Formula  Space group  System  Theory  Frequency at 50% cumulative lattice thermal conductivity [cm^-1]  Frequency at 90% cumulative lattice thermal conductivity [cm^-1]
IrAlBr$_{6}$  C2, #5  at 600 K  r²SCAN+rVV10  37  80
GdInO3  P63cm  at 600 K  r2SCAN meta-GGA  48  120
La$_{2}$OSe$_{2}$  P2$_{1}$/c, #14  at 300 K  r2SCAN meta-GGA  39  111
Al$_{12}$CaSi$_{4}$O$_{27}$  P$\bar{3}$, #147  at 300 K  r2SCAN meta-GGA  106  308
VCaNaO$_{4}$  Cmcm, #63  at 300 K  r2SCAN meta-GGA  73  243
sodium tetrafluoroaurate  I4/mcm, #140  at 300 K  r2SCAN meta-GGA  46  230
CuBO2  I-42d  at 300 K  r2SCAN meta-GGA  107  586
ZrSrTeO$_{6}$  P$\bar{3}$1c, #163  at 600 K  r2SCAN meta-GGA  57  203